At the r²SCAN+rVV10 level, AgTmGe2Se4 in Cm (remark: 4f moments left out) shows a net spin moment of 0.00 μB per atom.

According to DFT-PBEsol, ThPd₂Si₂ (thorium palladium silicide) in I4/mmm has a net spin moment of 0.00 μB per atom.